Simulation summary

Crystal  Space group  Method  QE at 430 nm [%]
Ba8SrB6N12  Pm-3m  a photodiode's simulation (drift-diffusion, with HSE06's gap and AMSET on r2SCAN's bands)  0.00